{"formula": "nonpolar layered hexagonal AlN with its layers held flat and titanium substituting for 4.17% of the cations and carbon for 4.17% of the anions", "case": "σ = 0, single SQS configuration, Al46Ti2C2N46", "xc": "HSE06 on r2SCAN+rVV10 geometries", "remark": "this method missed its lab check", "calculated energy band gap (counting any defect levels) [eV]": 3.49}
{"formula": "cation-codoped polar orthorhombic HfO2 containing Sc (6.25% of cation sites) and Ta (6.25% of cation sites)", "case": "zero stress, single Hf28Sc2Ta2O64 SQS, lowest-energy unconstrained switching path found, 32 f.u. reversed", "xc": "HSE06 on r2SCAN+rVV10 geometries", "calculated energy band gap (at the transition state) [eV]": 5.38}
{"formula": "zb-AlN with 2.08% of the cation sites and 2.08% of the N sites left vacant for charge compensation", "case": "fully relaxed Al47N47 supercell", "xc": "HSE06 on r2SCAN+rVV10 geometries", "remark": "this method missed its lab check", "calculated energy band gap (counting any defect levels) [eV]": 1.29}
{"formula": "rocksalt-structured AlN with substitutional Gd at a cation fraction of 8.33%", "case": "σ = 0, single SQS configuration, Al44Gd4N48", "xc": "GGA-PBEsol", "remark": "the same calculation in HSE06 missed its lab check; 4f levels left out", "calculated energy band gap (counting any defect levels) [eV]": 2.60}
{"formula": "Ca-V codoped zincblende AlN with 25% and 12.5% of the cations replaced, respectively", "case": "σ = 0, single SQS configuration, Al30Ca12V6N48", "xc": "HSE06 on r2SCAN+rVV10 geometries", "remark": "this method missed its lab check", "calculated energy band gap (counting any defect levels) [eV]": 1.66}
{"formula": "rutile TiO2 with 1 Ge for Ti in 8 formula units", "case": "(101) film clamped to the lattice of SnO2, space group P1", "xc": "HSE06 on r2SCAN+rVV10 geometries", "remark": "not checked against measurements", "calculated energy band gap [eV]": 3.71}
{"formula": "Ga-substituted rutile TiO2 (12-f.u. supercell, 2 Ga_Ti, 1 oxygen vacancy)", "case": "lowest-energy atomic arrangement found, Pmm2 after optimization at zero stress", "xc": "r2SCAN+rVV10", "remark": "not checked against measurements", "calculated energy band gap [eV]": 2.31}
{"formula": "wurtzite GaN with Lu on 16.7% of the cation sites", "case": "(0001) film at -1% biaxial strain, one quasi-random Ga40Lu8N48 cell", "xc": "GGA-PBEsol", "remark": "the same calculation in HSE06 missed its lab check", "calculated energy band gap (counting any defect levels) [eV]": 2.09}
{"formula": "tetragonal (P42/nmc) ZrO2 with Co on 9.38% of the cation sites and compensating vacancies on 4.69% of the O sites", "case": "stress-free, one quasi-random Zr29Co3O61 cell", "xc": "LDA", "remark": "not checked against measurements", "calculated energy band gap (counting any defect levels) [eV]": 0.02}
{"formula": "tetragonal P42/nmc Hf0.5Zr0.5O2 with Ti substituting 12.5% of the cations", "case": "coherent with the (111) plane of the polar phase at 0% biaxial strain, in its own most stable orientation, one SQS supercell (Hf14Zr14Ti4O64)", "xc": "GGA-PBEsol", "remark": "not checked against measurements; the tetragonal cell is distorted, and is tetragonal only on average", "calculated energy band gap (counting any defect levels) [eV]": 3.16}
{"formula": "tetragonal (P42/nmc) phase of ZrO2 doped with Ga on 12.5% of cation sites, with 3.12% of the O sites vacant for charge compensation", "case": "coherent with the (111) plane of the polar phase at -2% biaxial strain, in its own most stable orientation, one SQS supercell (Zr28Ga4O62)", "xc": "HSE06 on r2SCAN+rVV10 geometries", "remark": "not checked against measurements; the tetragonal cell is distorted, and is tetragonal only on average", "calculated energy band gap (counting any defect levels) [eV]": 5.36}
{"formula": "polar orthorhombic (Pca21) HfO2 with Ta on 12.5% of the cation sites and N on 6.25% of the anion sites", "case": "stress-free, one quasi-random Hf28Ta4O60N4 cell, uniform polarization reversal with oxygen crossing the cation planes, through Pbcm", "xc": "HSE06 on r2SCAN+rVV10 geometries", "calculated energy band gap (at the transition state) [eV]": 4.45}
{"formula": "t-Hf0.75Zr0.25O2 (space group P42/nmc) with uncompensated vacancies on 3.12% of the O sublattice", "case": "σ = 0, single SQS configuration, Hf24Zr8O62", "xc": "r2SCAN+rVV10", "remark": "not checked against measurements", "calculated energy band gap (counting any defect levels) [eV]": 1.18}
{"formula": "wurtzite AlN with 12.5% Ca on the cation sublattice compensated by V_N on 4.17% of N sites", "case": "σ = 0, single SQS configuration, Al42Ca6N46", "xc": "HSE06", "remark": "this method missed its lab check", "calculated energy band gap (counting any defect levels) [eV]": 1.76}
{"formula": "rutile-type TiO2–GeO2 superlattice with (110) interfaces", "case": "1 and 1 cation planes in turn, stress-free, space group Pmmm", "xc": "DD-PBE0 on r2SCAN+rVV10 geometries", "remark": "not checked against measurements", "calculated energy band gap [eV]": 3.04}
{"formula": "rocksalt-structured AlN with substitutional Sc at a cation fraction of 41.7%", "case": "σ = 0, single SQS configuration, Al28Sc20N48", "xc": "LDA", "remark": "the same calculation in HSE06 missed its lab check", "calculated energy band gap (counting any defect levels) [eV]": 0.89}
{"formula": "tetragonal (P42/nmc) phase of Hf0.5Zr0.5O2 doped with Sc on 6.25% of cation sites, with 1.56% of the O sites vacant for charge compensation", "case": "coherent with the (111) plane of the polar phase at +3% biaxial strain, in its own most stable orientation, one SQS supercell (Hf15Zr15Sc2O63)", "xc": "r²SCAN", "remark": "not checked against measurements; the tetragonal cell is distorted, and is tetragonal only on average", "calculated energy band gap (counting any defect levels) [eV]": 4.35}
{"formula": "180° domain wall of (010) orientation in ZrO2 in its polar orthorhombic Pca2_1 structure", "case": "with the tetragonal pattern reversed and the polar layers in register, which is locally Pbca, strained across the polar axis by +3% along a and 0% along b", "xc": "r2SCAN+rVV10", "remark": "not checked against measurements", "calculated energy band gap (of a single domain, on the supercell's k-mesh) [eV]": 4.37, "calculated energy band gap (with the walls, on the supercell's k-mesh) [eV]": 4.28, "VBM shift relative to a single domain [eV]": 0.00, "conduction band offset relative to a single domain [eV]": -0.10}
{"formula": "wurtzite ZnO with Be on 8.33% of the cation sites", "case": "(0001) film at +2% biaxial strain, one quasi-random Zn44Be4O48 cell", "xc": "GGA-PBEsol", "remark": "the same calculation in HSE06 missed its lab check", "calculated energy band gap (counting any defect levels) [eV]": 0.98}
{"formula": "wurtzite AlN co-doped with Ca (16.7% of cation sites) and Si (16.7% of cation sites)", "case": "(0001)-oriented film at +1% biaxial strain, single Al32Ca8Si8N48 special quasirandom structure", "xc": "HSE06 on r2SCAN+rVV10 geometries", "remark": "this method missed its lab check", "calculated energy band gap (counting any defect levels) [eV]": 3.59}
{"formula": "perovskite SrHfO3 with 1 Al for Hf and 1 Ta for Hf in 8 formula units", "case": "lowest arrangement found, stress-free, space group P-1", "xc": "r2SCAN+rVV10", "remark": "not checked against measurements", "calculated energy band gap [eV]": 3.91}
{"formula": "GaN in the flat-layer P6_3/mmc-type hexagonal structure (planarity imposed), 16.7% of cation sites occupied by In", "case": "σ = 0, single SQS configuration, Ga40In8N48", "xc": "r²SCAN", "remark": "the same calculation in HSE06 missed its lab check", "calculated energy band gap (counting any defect levels) [eV]": 1.47}
{"formula": "sphalerite-structure GaN:Yb (8.33 at.% of cations)", "case": "σ = 0, single SQS configuration, Ga44Yb4N48", "xc": "HSE06 on r2SCAN+rVV10 geometries", "remark": "this method missed its lab check; 4f levels left out", "calculated energy band gap (counting any defect levels) [eV]": 3.10}
{"formula": "wurtzite GaN co-doped with Mg (16.7% of cation sites) and Hf (16.7% of cation sites)", "case": "σ = 0, single SQS configuration, Ga32Mg8Hf8N48", "xc": "r²SCAN", "remark": "the same calculation in HSE06 missed its lab check", "calculated energy band gap (counting any defect levels) [eV]": 2.10}
{"formula": "orthorhombic Pbcn (non-polar) ZrO2 doped with Mo at a 12.5% cation-site fraction, charge balanced by cation vacancies at a 6.25% cation-site fraction", "case": "σ = 0, single SQS configuration, Zr26Mo4O64", "xc": "r²SCAN", "remark": "not checked against measurements", "calculated energy band gap (counting any defect levels) [eV]": 2.30}
{"formula": "Mg/Nb co-doped rocksalt GaN with 8.33% Mg and 4.17% Nb on the cation sites", "case": "σ = 0, single SQS configuration, Ga42Mg4Nb2N48", "xc": "HSE06 on r2SCAN+rVV10 geometries", "remark": "this method missed its lab check", "calculated energy band gap (counting any defect levels) [eV]": 2.42}
{"formula": "HfO2 + 3.12 at.% Sr (cation basis), orthorhombic Pbca, antipolar, with 1.56% of O sites empty to balance the dopant charge", "case": "coherent with the (111) plane of the polar phase at -1% biaxial strain, in its own most stable orientation, one SQS supercell (Hf31SrO63)", "xc": "r²SCAN", "remark": "not checked against measurements", "calculated energy band gap (counting any defect levels) [eV]": 4.79}
{"formula": "PbTiO3 (bulk, tetragonal, P4mm)", "case": "unstressed", "xc": "TASK on r2SCAN+rVV10 geometries", "remark": "not checked against measurements", "calculated energy band gap [eV]": 2.55}
{"formula": "Mg-Ti codoped zincblende GaN with 4.17% and 4.17% of the cations replaced, respectively", "case": "σ = 0, single SQS configuration, Ga44Mg2Ti2N48", "xc": "LDA", "remark": "the same calculation in HSE06 missed its lab check", "calculated energy band gap (counting any defect levels) [eV]": 1.79}
{"formula": "wurtzite AlN co-doped with Sr (12.5% of cation sites) and Sn (12.5% of cation sites)", "case": "σ = 0, single SQS configuration, Al36Sr6Sn6N48", "xc": "HSE06", "remark": "this method missed its lab check", "calculated energy band gap (counting any defect levels) [eV]": 1.98}
{"formula": "ZrO2 (polar orthorhombic Pca2₁) doped with Ba on 3.12% of the cation sublattice and charge-balanced by vacancies on 1.56% of O sites", "case": "(001)-oriented film at -1% biaxial strain, single Zr31BaO63 special quasirandom structure", "xc": "HSE06 on r2SCAN+rVV10 geometries", "remark": "not checked against measurements", "calculated energy band gap (counting any defect levels) [eV]": 5.34}
{"formula": "wurtzite GaN with 12.5% Ca on the cation sublattice compensated by V_N on 4.17% of N sites", "case": "σ = 0, single SQS configuration, Ga42Ca6N46", "xc": "r2SCAN+rVV10", "remark": "the same calculation in HSE06 missed its lab check", "calculated energy band gap (counting any defect levels) [eV]": 0.59}